Q: What does r2SCAN+U+rVV10 give for Rb₃AgMn₂Br₉ in P3̄m1?
A: The E_form is -1.4 eV per atom.

Task: estimate the r²SCAN result for K2GeTeO6 in R3.
Answer: E_form -1.7 eV per atom

Task: estimate the r²SCAN result for Cr4AlSi in P4/mmm.
Answer: E_form -0.1 eV per atom

Task: estimate the r2SCAN+rVV10 result for spinel CdIn2Se4 in Fd-3m.
Answer: E_form -0.7 eV per atom

Q: What does r²SCAN give for DyPtAl in Pnma?
A: The E_form is -1.3 eV per atom.

Task: estimate the r²SCAN result for K₂NiVS₄ in Fddd.
Answer: E_form -1.2 eV per atom

Q: What does r²SCAN give for Y₂Rh₃Al₉ in C2/c?
A: The E_form is -0.9 eV per atom.

Task: estimate the r²SCAN result for Hf5Pd9P7 in Amm2.
Answer: E_form -0.9 eV per atom

Q: What does r2SCAN+rVV10 give for ZrTiS₄ in P3̄m1?
A: The E_form is -1.6 eV per atom.

Q: What does r²SCAN give for ZnAl₂SiO₆ in C2/c?
A: The E_form is -2.8 eV per atom.

Task: estimate the r2SCAN+rVV10 result for K₂U₂PuTe₆ in C2/m.
Answer: E_form -1.2 eV per atom

Q: What does r2SCAN+rVV10 give for EuCl₃·6H₂O in P2/c?
A: The E_form is -1.3 eV per atom.
Experimentally, it has a formation enthalpy of -2785 kJ/mol for EuCl3(H2O)6, or -1.312 eV/atom (298 K).

Task: estimate the r2SCAN+rVV10 result for UH12C8O6 in P-1.
Answer: E_form -0.8 eV per atom

Q: What does r²SCAN give for MnPd₄In₃ in P4/mmm?
A: The E_form is -0.6 eV per atom.

Task: estimate the r²SCAN result for BaIr₂PdGa₄ in R3̄m.
Answer: E_form -0.6 eV per atom

Task: estimate the r²SCAN result for RbNTeO3F4 in P-1.
Answer: E_form -1.7 eV per atom